Simulation summary

[HSE06 + spin-orbit coupling] Ga_Si at the a-Ti0.50Si0.50/Si contact (plane 3, site 2, 4 Si neighbours, sample 1): impurity segregation energy from the bulk = -0.74 eV, ΔSBH for electrons = 0.379 eV
[HSE06 (VASP, unrelaxed, k points: 2)] P-for-Si substitution in layer 1 of a-Ti0.33(Si,Ge)0.67/Si0.5Ge0.5 interface sample 2 (site 1, NN: 2 Ge + 2 Si): impurity segregation energy from the bulk = -0.99 eV, ΔSBH for electrons = -0.334 eV
[r2SCAN (VASP, relaxed, force limit: 0.01)] B_Si defect coordinated to 4 Ti and 2 Si at site 3 in plane 1 of Si/a-Ti0.50Si0.50 junction sample 14: impurity segregation energy from the bulk = 0.52 eV, ΔSBH for electrons = 0.150 eV, ΔV (doped − undoped) = -2.17 Å^3
[r2SCAN (VASP, relaxed)] As for Ge in the film (site 1, with 1 Ti and 4 Ge as neighbours) at a contact of amorphous Ti0.33(Si,Ge)0.67 on Si0.5Ge0.5, sample 2: impurity segregation energy from the bulk = -1.02 eV, ΔSBH for electrons = -0.129 eV, ΔV (doped − undoped) = 0.0308 Å^3
[r2SCAN (our DFT code, unrelaxed, k points: 4)] As_Si at the a-Ti0.50Si0.50/Si contact (plane 4, site 4, 4 Si neighbours, sample 26): impurity segregation energy from the bulk = -0.15 eV, ΔSBH for electrons = -0.392 eV
[r2SCAN (our DFT code, unrelaxed)] substitutional P on Si site 19, coordinated by 7 Ti and 2 Si, on the film side of the interface between Si and amorphous Ti0.50Si0.50 (wide sample 5): impurity segregation energy from the bulk = -0.76 eV, ΔSBH for electrons = -0.005 eV
[HSE06 + spin-orbit coupling] B-for-Ge substitution on the amorphous side of the Ti0.50(Si,Ge)0.50/Si0.5Ge0.5 junction (sample 13, site 3, local environment: 5 Ti, 1 Ge, 1 Si): impurity segregation energy from the bulk = -1.08 eV, ΔSBH for electrons = -0.151 eV